Simulation summary

[transition-state theory on r2SCAN+rVV10] H-Si(110) surface with each top Si atom singly terminated, etch step (*Si)(*SiH)2SiH + CF2(g) → (*SiH)2SiH-CF2-*Si (CF2 inserting into the Si-Si back bond), simulation box with 1.25 nm² in-plane area (remark: this method missed its lab check on barriers): log10 of the rate of crossing the barrier in s⁻¹ (from the gas at 1 Torr, per free site, 25 °C) = -20.3, log10 of the rate of crossing the barrier in s⁻¹ (from the gas at 1 Torr, per free site, 250 °C) = -11.1, log10 of the rate of crossing the barrier in s⁻¹ (from the gas at 1 Torr, per free site, 600 °C) = -6.0, log10 of the rate constant of crossing the barrier in s⁻¹ (from the adsorbed state, 25 °C) = -12.6, log10 of the rate constant of crossing the barrier in s⁻¹ (from the adsorbed state, 250 °C) = -2.8
[transition-state theory on ωB97M-V//r2SCAN+rVV10] α-cristobalite SiO2(101) with 4.9 single Si-OH groups per nm², etch step H(g) → H (on its neighbour O), with none of the surface's bonds parted (the first reaction of H• near the Si-O back bond of (*O)2(*S)SiF; S in place of one of the site's O neighbours), periodic surface cell, 1.63 nm² in area (remark: r2SCAN+rVV10 missed its lab check on barriers; another bond may react more easily; semilocal DFT tends to lower or remove radicals' barriers): log10 of the rate of crossing the barrier in s⁻¹ (from the gas at 1 Torr, per free site, 25 °C) = -25.6, log10 of the rate of crossing the barrier in s⁻¹ (from the gas at 1 Torr, per free site, 250 °C) = -12.5, log10 of the rate of crossing the barrier in s⁻¹ (from the gas at 1 Torr, per free site, 600 °C) = -5.5